Within PET-OMat-S (machine-learned potential), AlCu [Pm-3m, no. 221] (+0.8% biaxial strain in the (001) plane) is found to have a lowest zone-center optical phonon frequency (negative if imaginary) of 244.8 cm⁻¹.
PtMn2Cr [P4/mmm, no. 123] was studied in DFT-PBEsol (remark: doubtful), where its second-order elastic constant C12 equals 122.4 GPa, its second-order elastic constant C13 equals 127.5 GPa, its second-order elastic constant C33 equals 329.1 GPa, its second-order elastic constant C44 equals 181.6 GPa, its maximum site-projected spin moment equals 2.059 μ_B and its Hill-averaged Poisson ratio equals 0.201.
Hg3La2Ba [P4/mmm, no. 123] (on the lattice of CaLa2Hg3) was studied in DFT (r2SCAN), where its lowest zone-center optical phonon frequency (negative if imaginary) equals 44.21 cm⁻¹.
Ca4AsSeSCl [I-4m2, no. 119] (-1% uniaxial strain along [100]) was studied in PET-MAD-S 1.6 (machine-learned potential), where its cell volume per atom equals 25.1 Å^3/atom.
Within PET-OMat-S+D3(BJ) (machine-learned potential), AlCsSi [P63/mmc, no. 194] is found to have a lowest zone-center optical phonon frequency (negative if imaginary) of 35.23 cm⁻¹.
Within DFT (r2SCAN), ZnNiRuY2 [Imm2, no. 44] (+2% biaxial strain in the (001) plane, other dimensions held) is found to have an electronic density of states near the Fermi level (within about 0.2 eV) of 0.648 states/eV per atom, a strain-induced change in total energy of 10.19 meV atom⁻¹ and a mean in-plane stress (negative in compression) of 4.019 GPa.
Within TASK, Rh4As4SO3 [Cm, no. 8] is found to have a hole effective mass mh* harmonically averaged over directions of 0.645 m_0.
Within DFT (LDA), ZnCuAs [P63mc, no. 186] (+2.4% biaxial strain in the (11-20) plane, other dimensions held) is found to have an electronic density of states near the Fermi level (within about 0.2 eV) of 0.125 states/eV per atom, a strain-induced change in total energy of 10.64 meV atom⁻¹ and a mean in-plane stress (negative in compression) of 3.870 GPa.